Simulation summary

Crystal  Symmetry  Case  Theory  Remark  Formation energy [eV]
monoclinic zirconium aluminum germanide Zr4AlGe7  C2  neutral germanium vacancy (site 3 of 5), relative to the pure elements, supercell of 48 atoms  DFT (r2SCAN)  -  1.44
rhombohedral ordered In0.25Al0.75P0.75Sb0.25  R3m  neutral aluminum vacancy (next to 1 P and 3 Sb), relative to the pure elements, supercell of 32 atoms  r2SCAN+rVV10  doubtful  2.48
monoclinic In5N2P3  Cm  neutral indium vacancy (site 2 of 5), relative to the pure elements, supercell of 30 atoms  DFT (PBEsol)  -  2.25
hexagonal ordered W0.75Mo0.25S2  P-6m2  neutral tungsten-on-molybdenum antisite, relative to the pure elements, supercell of 48 atoms  r2SCAN+D3(BJ)  -  0.20
Sr2RuAlO6  Fm-3m  neutral Sr vacancy, 40-atom cell, from the pure elements  DFT-LDA  not the ground state; doubtful: it includes the strain energy of another functional's geometry  8.07
In2STe2  Cm  neutral S vacancy, 35-atom cell, from the pure elements  r2SCAN+D4  doubtful: it includes the strain energy of another functional's geometry  1.54
rhombohedral ordered GeS0.4Se0.4Te0.2  R3m  neutral selenium-on-sulfur antisite (site 1 of 2), relative to the pure elements, supercell of 40 atoms  DFT (r2SCAN)  -  -0.01
tetragonal In4N2PAs  P-42m  neutral phosphorus vacancy, relative to the pure elements, supercell of 32 atoms  DFT (r2SCAN)  -  0.66
triclinic mercury zinc telluride HgZn6Te7  P1  neutral tellurium vacancy (site 2 of 7), relative to the pure elements, supercell of 28 atoms  DFT (PBEsol)  -  2.98
K2CuIrH6  P-3m1  neutral Ir vacancy, 60-atom cell, from the pure elements  MACE-MPA-0 (machine-learned potential)  doubtful: the cell's symmetry or starting geometry may have kept it from a lower structure  3.52
monoclinic Ba-Pt-Sn compound Ba3Pt7Sn2  C2/m  neutral platinum vacancy (6-fold site), relative to the pure elements, supercell of 36 atoms  hybrid DFT (HSE06)  doubtful: it includes the strain energy of another functional's geometry  2.26
CaMg4Sn3  P4/mmm  neutral Ca-on-Sn antisite (8-fold site), 32-atom cell, from the pure elements  rev-vdW-DF2  doubtful: it includes the strain energy of another functional's geometry  3.18
rhombohedral lead cadmium selenide PbCd5Se6  R3  neutral cadmium vacancy (site 2 of 3), relative to the pure elements, supercell of 24 atoms  DFT (PBEsol)  -  1.94
monoclinic strontium scandium oxide Sr2Sc2O5  C2/m  neutral oxygen vacancy (3-fold site), relative to the pure elements, supercell of 36 atoms  DFT (r2SCAN)  -  6.88
CsB3H3  Fm-3m  neutral Cu interstitial, 28-atom cell, from the pure elements  revTPSS  doubtful: it includes the strain energy of another functional's geometry  4.29
trigonal Sn5Ge2Si5  P3m1  neutral silicon-on-germanium antisite (site 2 of 2), relative to the pure elements, supercell of 36 atoms  DFT-LDA  doubtful: it includes the strain energy of another functional's geometry  0.18
rhombohedral Be-Zr compound Be17Zr2  R-3m  neutral beryllium vacancy (12-fold site), Be-rich limit, 38-atom supercell  DFT (r2SCAN)  -  2.11
rhombohedral Sc-Rh-Ni compound Sc4RhNi2  R-3m  neutral scandium vacancy (11-fold site), relative to the pure elements, supercell of 28 atoms  PET-OMat-S (machine-learned potential)  -  1.69
CdHg3Zn2S6  Cm  neutral Hg vacancy (site 1 of 3), 36-atom cell, from the pure elements  SevenNet-0+D3(BJ) (machine-learned potential)  -  1.86
monoclinic Ba4BiTeO  P2_1/m  neutral bismuth vacancy, relative to the pure elements, supercell of 28 atoms  r2SCAN+rVV10+SOC  -  3.83
tetragonal Zr-Au-Ga compound ZrAuGa2  P4/mmm  neutral gold vacancy, relative to the pure elements, supercell of 32 atoms  hybrid DFT (HSE06)  doubtful: it includes the strain energy of another functional's geometry  1.54
Nb2F5  Im-3m  neutral Nb interstitial, 42-atom cell, Nb-rich  hybrid DFT (HSE06)  doubtful: it includes the strain energy of another functional's geometry  2.61
cubic cesium scandium silver fluoride Cs2ScAgF6  Fm-3m  neutral silver self-interstitial, relative to the pure elements, supercell of 40 atoms  PET-OMat-S+D3(BJ) (machine-learned potential)  -  3.48
Sc3Ru2Ni  P4/mmm  neutral H interstitial, 24-atom cell, from the pure elements  r2SCAN+SOC  -  -0.67
trigonal Nb-Mo-Co-Al compound NbMoCoAl9  P312  neutral niobium-on-aluminum antisite (site 1 of 4), relative to the pure elements, supercell of 36 atoms  DFT (r2SCAN)  doubtful  -0.42
hexagonal RbMgCl3 (rubidium magnesium chloride)  P6_3/mmc  neutral rubidium vacancy (site 2 of 2), relative to the pure elements, supercell of 40 atoms  DFT (r2SCAN)  -  6.00
tetragonal AcOCl (actinium oxychloride)  P4/nmm  neutral chlorine vacancy, relative to the pure elements, supercell of 24 atoms  MACE-MPA-0 (machine-learned potential)  -  3.69
Mo6PtGa  Pm-3  neutral Ga vacancy, 32-atom cell, from the pure elements  MS-PBEl  doubtful: it includes the strain energy of another functional's geometry  3.91
orthorhombic Sc5PS4  Immm  neutral scandium vacancy (site 3 of 3), relative to the pure elements, supercell of 30 atoms  DFT (r2SCAN)  -  2.04
trigonal cesium thorium chloride Cs2ThCl6  P-3m1  neutral chlorine self-interstitial, relative to the pure elements, supercell of 27 atoms  r2SCAN+rVV10  doubtful: it includes the strain energy of another functional's geometry  1.06
Zn2SeTe  P3m1  neutral Zn vacancy (site 6 of 8), 48-atom cell, from the pure elements  DFT-LDA  doubtful: it includes the strain energy of another functional's geometry  2.07
Sn6As2Se3S  P-1  neutral As vacancy, 36-atom cell, from the pure elements  WC  doubtful: it includes the strain energy of another functional's geometry  0.80